Na2PdI6 (R-3) was studied in PET-MAD-S 1.6+D3(BJ) (machine-learned potential), where its volume equals 34 Å³/atom.
MgGe<sub>2</sub>O<sub>5</sub> (#63) was studied in DFT (PBEsol), where its volume equals 11 Å³/atom.
Within MS-PBEl, Sr<sub>2</sub>PdCoSi<sub>2</sub> (#115) is found to have a volume of 25 Å³/atom.
Within r2SCAN meta-GGA, Ga<sub>4</sub>Se<sub>3</sub>S<sub>2</sub> (#12) is found to have a volume of 20 Å³/atom.